Crystal  Symmetry  Method  Result  experiment
CsCr2F6 (cesium chromium fluoride)  P212121  r²SCAN+U  ρ 3.59 g/cm³; energy above the convex hull of competing phases 41 meV/atom  -
Li2Ni3RuO8 (lithium nickel ruthenium oxide)  R-3  r²SCAN+U  net spin moment 0.29 Bohr magnetons per atom  -
KTlO2 (potassium thallium oxide)  R-3m  r2SCAN meta-GGA  cell volume per atom 15.8 Å³ per atom  -
P2S18  C2  r²SCAN+D4  lattice energy 155.4 kJ mol⁻¹  -
CaEuNH  R-3m  r2SCAN meta-GGA  formation energy from the elements -0.94 eV/atom  -
ZrFe4Co6Pd intermetallic  P4/mmm  DFT (PBE)  cell volume per atom 12.5 Å³ per atom  -
NiLaPO  P4/nmm  r2SCAN meta-GGA  theoretical E_gap 0.00 eV  band gap 0 eV (ZrCuSiAs type, a metal, no gap)
RbPbBr3 (rubidium lead bromide)  Pnma  DFT (PBE)  ρ 4.65 g/cm³; energy above the convex hull of competing phases -15 meV/atom; E_coh 2.87 eV/atom  -
NbVW2 intermetallic  Immm  r2SCAN meta-GGA  ρ 13.53 g/cm³; energy above the convex hull of competing phases 36 meV/atom; E_coh 6.80 eV/atom; DOS at EF 0.79 per eV per atom  -
YCoSi3 (yttrium cobalt silicide)  I4mm  r2SCAN meta-GGA  ρ 4.98 g/cm³; E_coh 5.19 eV/atom; DOS at EF 0.282 per eV per atom  -
Cs3TaS4 (cesium tantalum sulfide)  Cmc21  r²SCAN+rVV10  ρ 4.08 g/cm³; energy above the convex hull of competing phases 42 meV/atom; E_coh 4.38 eV/atom  -
BaAcSn2 intermetallic  Fm-3m  r²SCAN+rVV10  cell volume per atom 35.4 Å³ per atom  -